First-principles data

r2SCAN molecular dynamics predicts that the recoil ejection of HfCl4 from the surface of amorphous HfO2 with 6.7 OH per nm², then modified (OH replaced by Cl: 6.7 per nm²) (kick along the outward normal to the group HfCl4 as a whole with ligands that it shared with its neighbours, which has 2 Hf-O and 4 Cl-Hf bonds to the surface and whose Hf lies 2.37 Å below the highest atom, 1.19 nm² cell at 0 K, one trajectory after a recoil of 11.8 eV) (remark: a learned potential made the glass) has a force on the HfCl4 group directed back towards the surface at 20.04 fs of 6.39 eV/Å, a force on the HfCl4 group directed back towards the surface at 44.04 fs of 6.24 eV/Å, a force on the HfCl4 group directed back towards the surface at 74.04 fs of 3.50 eV/Å, a force on the HfCl4 group directed back towards the surface at 110.04 fs of 2.52 eV/Å, a force on the HfCl4 group directed back towards the surface at 158.04 fs of 1.65 eV/Å and a force on the HfCl4 group directed back towards the surface at 227.04 fs of 0.51 eV/Å.